First-principles data

Formula  System  Theory  Remark  Result
SiO2 on Si(110)  Si dangling bond (backed by three Si, a centre of the Pb family) near the interface, 0.7 Å into the Si from interface 2, total charge 0, reaction: Si• + H2 → Si-H + H  DFT (r2SCAN)  one path at one site in one model; the released atom ends up bonded, not free; the same calculation in HSE06 missed its lab check  formation energy of the initial state from the neutral dangling bond and gas-phase H₂ 0.48 eV; E_TS relative to neutral DB + H₂(g) 1.47 eV; energy of the final state with respect to the neutral dangling bond plus free H₂ 0.82 eV; reaction energy at infinite separation of reactants and products 1.29 eV
a C dangling bond (backed by three Si) near the interface of SiO2 on the polar faces of 4H-SiC  0.8 Å into the 4H-SiC from interface 2, the C face, (000-1), of 4H-SiC against SiO2, total charge 0, reaction: C• + H2 → C-H + H  HISS  one path at one site in one model; the same calculation in HSE06 missed its lab check  formation energy of the initial state from the neutral dangling bond and gas-phase H₂ 0.64 eV; E_TS relative to neutral DB + H₂(g) 0.77 eV; reaction energy at infinite separation of reactants and products 0.05 eV
near-interface N dangling bond back-bonded to two Ga and one Al for Si₃N₄ on polar Al₀.₂₅Ga₀.₇₅N faces  0.8 Å into the Al0.25Ga0.75N from interface 2, the N face, (000-1), of Al0.25Ga0.75N against Si3N4, total charge 0, reaction: N• + H2 → N-H + H  LC-ωPBE  one path at one site in one model; the released atom ends up bonded, not free; not checked against measurements  formation energy of the initial state from the neutral dangling bond and gas-phase H₂ 0.15 eV; energy of the final state with respect to the neutral dangling bond plus free H₂ -0.23 eV; reaction energy at infinite separation of reactants and products -0.43 eV
N(Si)2 dangling-bond defect near the interfaces of Si₃N₄ with the polar faces of GaN  5.5 Å into the amorphous Si3N4 from interface 1, the Ga face, (0001), of GaN against Si3N4, total charge 0, reaction: N• + H2 → N-H + H  hybrid DFT (HSE06)  one path at one site in one model; an end point may not be fully relaxed; not checked against measurements  formation energy of the initial state from the neutral dangling bond and gas-phase H₂ 1.11 eV; reaction energy at infinite separation of reactants and products -0.23 eV